Calculated properties

formula; space group; system; theory; remark; Q at fixed vacancy concentration [eV]
columbium carbide (NbC); Fm-3m, no. 225; manganese diffusion by exchange with a vacancy, on C's site, paired with a vacancy of C; r2SCAN meta-GGA; this method missed its lab check; 1.88
intermetallic OsAl; Pm-3m, no. 221; gold diffusion by exchange with a vacancy, on Al's site, paired with a vacancy of Al; optB86b-vdW on r2SCAN geometries; "the same calculation in r2SCAN missed its lab check; a lower, disordered structure isn't counted; an upper bound"; 3.42
niobium subnitride (Nb2N); P-31m, no. 162; tantalum diffusion by exchange with a vacancy, on Nb's site, paired with a vacancy of Nb; RPBE on r2SCAN geometries; the same calculation in r2SCAN missed its lab check; 3.27
MoC; P-6m2; In migration by the vacancy mechanism, on C's site, paired with a vacancy of C; r2SCAN meta-GGA; "this method missed its lab check; an upper bound"; 2.13
niobium nitride Nb4N3; I4/mmm, no. 139; palladium diffusion by exchange with a vacancy, on Nb's site, paired with a vacancy of Nb; r2SCAN meta-GGA; this method missed its lab check; 3.25
tantalum disilicide (TaSi2); P6_222, no. 180; osmium diffusion by exchange with a vacancy, on Ta's site, paired with a vacancy of Ta; RPBE on r2SCAN geometries; "the same calculation in r2SCAN missed its lab check; an upper bound"; 5.23
ZrC; Fm-3m; Rh migration by the vacancy mechanism, on Zr's site, paired with a vacancy of Zr; optB86b-vdW on r2SCAN geometries; "the same calculation in r2SCAN missed its lab check; a lower path may be missing"; 3.43
TiN; Fm-3m; Os migration by the vacancy mechanism, on Ti's site, paired with a vacancy of Ti; optB86b-vdW on r2SCAN geometries; the same calculation in r2SCAN missed its lab check; 3.29
intermetallic Ni2Al3; P-3m1, no. 164; platinum diffusion by exchange with a vacancy, on Ni's site, paired with a vacancy of Ni; PBEsol on r2SCAN geometries; the same calculation in r2SCAN missed its lab check; 2.55
iridium monosilicide (IrSi); Pnma, no. 62; copper diffusion by exchange with a vacancy, on Ir's site, paired with a vacancy of Ir, axes b < a < c; r2SCAN meta-GGA; "this method missed its lab check; an upper bound"; 3.11
niobium(III) nitride (NbN); P-6m2, no. 187; indium diffusion by exchange with a vacancy, on N's site, paired with a vacancy of N; optB86b-vdW on r2SCAN geometries; the same calculation in r2SCAN missed its lab check; 2.44
platinum dialuminide (PtAl2); Fm-3m, no. 225; rhenium diffusion by exchange with a vacancy, on Al's site, paired with a vacancy of Al; RPBE on r2SCAN geometries; "the same calculation in r2SCAN missed its lab check; a structure wasn't relaxed in its final electronic state"; 1.61